Computed values

| compound | theory | remark | nearest-neighbor Ru distance at the lowest-energy site [Å] | adatom height at the lowest-energy site, relative to the outermost atom of the clean surface [Å] | Bader charge at the preferred adsorption site [e] | magnitude of the adatom's Hirshfeld magnetic moment (spin only) at the lowest-energy site [μ_B] |
|---|---|---|---|---|---|---|
| a single Co adatom on Ru(0001) with Ni in a quarter of its top layer | r²SCAN+rVV10 | the added element's arrangement is assumed | 2.40 | 1.75 | 0.19 | 2.21 |